DFT results

DFT-r2SCAN predicts that a Mg₅ZnO₆(111) slab (No. 12) (Mg₂O₂ termination above MgZnO₂, from the bulk band edges) has an ionization potential (IP) of 5.23 eV.
DFT-HSE06 predicts that a KPO₂NH(101̄1) slab (No. 148) (O termination above KO, from the bulk band edges) has an ionization potential (IP) of 7.62 eV.
DFT-HSE06 predicts that an Y₂MgMnO₆(111) slab (No. 12) (O termination above O and O, from the bulk band edges) has an ionization potential (IP) of 7.35 eV.
DFT-HSE06 gives the (001) surface of Ba3Si4 (P42/mnm) (ending in half a plane of Ba over Ba, from the bulk band edges) an ionization potential (IP) of 2.72 eV.
DFT-HSE06 predicts that a FeP₃O₁₁(101̄) slab (No. 15) (O termination above O, from the bulk band edges) has an ionization potential (IP) of 10.69 eV.
r2SCAN+U predicts that a Sc₂V₂O₇(001) slab (No. 2) (O termination above ScO, from the bulk band edges) has an ionization potential (IP) of 4.82 eV.
DFT-HSE06 predicts that a CuCo₄GaS₈(110) slab (No. 216) (CuCo₂GaS₄ termination above 2 S, from the bulk band edges) has an ionization potential (IP) of 5.77 eV.
DFT-r2SCAN gives an Al₄B₆O₁₅(112̄0) slab (No. 146) (O termination above B, from the bulk band edges) an ionization potential (IP) of 8.05 eV.
DFT-HSE06 predicts that a Tb₃GaO₆(010) slab (No. 36) (2 O termination above O, from the bulk band edges) (remark: 4f levels left out) has an ionization potential (IP) of 7.73 eV.
DFT-r2SCAN gives a DyMoO₄Cl(001) slab (No. 12) (O termination above Mo, from the bulk band edges) (remark: 4f levels left out) an ionization potential (IP) of 8.21 eV.
r2SCAN+rVV10 gives the (001) surface of SbS2 (C2/m) (ending in Sb over S, from the bulk band edges) an ionization potential (IP) of 4.89 eV.
DFT-r2SCAN predicts that a LaCuMnSe₃(100) slab (No. 11) (Se termination above Mn, Se and La, from the bulk band edges) has an ionization potential (IP) of 5.58 eV.
DFT-HSE06 predicts that a BaRe₂O₈·H₂O(010) slab (No. 2) (a half layer of O₂H₄ termination above O, from the bulk band edges) has an ionization potential (IP) of 8.99 eV.
DFT-HSE06 gives an yttrium platinum antimonide(100) slab (No. 216) (YSb termination above Pt, from the bulk band edges) an ionization potential (IP) of 3.32 eV.
DFT-HSE06 predicts that a Ge₄SiS₆(100) slab (No. 9) (GeS termination above S, from the bulk band edges) has an ionization potential (IP) of 5.86 eV.
DFT-r2SCAN gives a Mg₆Ge₂Si(001) slab (No. 71) (Mg₂Ge termination above Mg₂Si, from the bulk band edges) an ionization potential (IP) of 4.03 eV.
r2SCAN+U predicts that a murdochite-type Ni₆MnO₈(100) slab (Ni₂MnO₄ termination above O, from the bulk band edges) has an ionization potential (IP) of 5.98 eV.
DFT-HSE06 gives a RbBa₂(N₃)₅(102̄) slab (No. 13) (N termination above RbN, from the bulk band edges) an ionization potential (IP) of 6.33 eV.
DFT-HSE06 gives the (010) surface of CdSiN2 (Pna21) (ending in N over CdSi, from the bulk band edges) an ionization potential (IP) of 6.22 eV.
r2SCAN+U predicts that a BaMo(PO₄)₂(110) slab (No. 2) (O termination above O, from the bulk band edges) has an ionization potential (IP) of 6.74 eV.
r2SCAN+rVV10 predicts that a Ga₂SnTe(001) slab (No. 122) (a half layer of Ga termination above SnTe, from the bulk band edges) has an ionization potential (IP) of 4.43 eV.
r2SCAN+rVV10 gives the (001) surface of C2H4LiO5P (P21/c) (ending in H over H (out of HO), O (out of HO), H, C, half a plane of O, P, half a plane of O, C, H (out of HO), O (out of HO), LiO and H, from the bulk band edges) an ionization potential (IP) of 7.06 eV.
r2SCAN+rVV10 predicts that the (011) surface of TiSnO3 (P21/m) (ending in Sn over O, from the bulk band edges) has an ionization potential (IP) of 5.57 eV.
r2SCAN+rVV10 predicts that the (110) surface of Cs2GeCl6 (Fm-3m) (ending in 2 Cl over Cs2GeCl2, from the bulk band edges) has an ionization potential (IP) of 7.38 eV.